First-principles data

[DD-PBE0 on HSE06 geometries] alpha-quartz germanium dioxide, F_O–Y_Ge pair, charge +1, spin 1/2, about C1 symmetry, nucleus: Ge with 4 O at 1.73 to 1.74 Å, 4.41 Å from the atom with the most spin: germanium-73 quadrupole coupling constant (QCC) = 7.49 MHz, net spin within the atom's Voronoi cell = 0.000 electrons
[DD-PBE0 on HSE06 geometries] α-Al2O3 (space group R-3c), F on O's site next to Ge on Al's site, charge +1, spin 1/2, about C1 symmetry, nucleus: Ge with 5 O at 1.88 to 2.13 Å, part of the defect and with the most spin (remark: this charge is never the stable one): germanium-73 quadrupole coupling constant (QCC) = 25.8 MHz, net spin within the atom's Voronoi cell = 0.451 electrons